TaV4CN4 (P3m1, No. 156)
functional: AM05
DOS within ~0.2 eV of E_F: 0.430 states/eV per atom

lanthanum osmium silicide LaOs2Si2 (I4/mmm, No. 139)
functional: DFT (r2SCAN)
DOS within ~0.2 eV of E_F: 0.440 states/eV per atom
Drude plasma energy ħω_p averaged over directions: 4.197 eV
ħω_p,ab: 3.398 eV
c-axis Drude plasma frequency: 5.454 eV
orientationally averaged ρλ figure of merit: 16.58 10⁻¹⁶ Ω m²
resistivity–mean free path product in the basal plane: 24.34 10⁻¹⁶ Ω m²